First-principles data

Task: estimate the LAK on r²SCAN geometries result for an O atom (bonded to 1 In and 2 Ga; 2.41 Å from the defect) at an O vacancy (charge 0; the missing O was bonded to 2 In, 1 Ga and 1 Zn; nearest metals Ga at 1.6 Å, Zn at 1.7 Å, In at 2.5 Å, In at 3.2 Å and Ga at 3.8 Å) in amorphous InGaZnO4 of low density (5.24 g/cm³) (remark: such values missed their lab check; a learned potential made the glass).
Answer: quadrupole coupling C_Q of ¹⁷O 3.52 MHz

Task: estimate the rev-vdW-DF2//r²SCAN+rVV10 result for the etch step (*O)3Si(OH) + HF(g) → (*O)2SiF(OH) + *OH (HF breaking the Si-O back bond) on amorphous SiO2 with 4.1 OH per nm² (at a site where one Si atom starts bonded to O at 1.60, O at 1.63, O at 1.64, O at 1.64 Å, 1.45 nm² cell) (remark: not checked against measurements; one patch of a glass that a learned potential made; one site of one small amorphous model; the surface is metastable, as it has a lower form).
Answer: adsorption energy before reaction (negative if bound) -0.56 eV, reaction energy (from the separated reactants to the product) -1.08 eV and reaction energy (from the separated reactants to the product, at the best site found) -1.55 eV

Task: estimate the harmonic transition-state theory on optB88-vdW//rev-vdW-DF2 result for the conversion of adsorbed CH₃CH and adsorbed oxygen into adsorbed CH₂CH and adsorbed OH on Ru(0001) (remark: the same calculation in rev-vdW-DF2 missed its lab check on barriers).
Answer: log10 of the forward rate constant in s⁻¹ (200 °C, per site at unit coverages) -1.7, log10 of the forward rate constant in s⁻¹ (300 °C, per site at unit coverages) 0.8, log10 of the forward rate constant in s⁻¹ (400 °C, per site at unit coverages) 2.5 and log10 of the backward rate constant in s⁻¹ (300 °C, per site at unit coverages) 4.8

Task: estimate the r²SCAN+rVV10 result for H2O2 adsorbed on fluorinated monoclinic HfO2(001), with 7.6 bridging F per nm² (coverage 0.95 per nm², intact) (remark: one of several forms of this termination; the surface is metastable, as it has a lower form).
Answer: deformation energy of the surface 0.32 eV, deformation energy of the adsorbate 0.09 eV, interaction energy of the deformed adsorbate and surface -1.96 eV, nonlocal dispersion term of the adsorption energy -0.25 eV, zero-point energy change on adsorption 0.10 eV and highest harmonic wavenumber of the adsorbate 3506 cm-1

Task: estimate the rev-vdW-DF2 result for the band of the antisymmetric deformation of CH3 bonded to Si (6 modes per cell) at the reacting site after the step SiMe3Cl → SiMe3* + Cl* on p(2×2) asymmetric-dimer phase of bare Si(100) (cell area 1.2 nm²) (remark: not checked against measurements; the product may have lower forms).
Answer: infrared intensity (per cell, field normal to the surface) 4.0 km/mol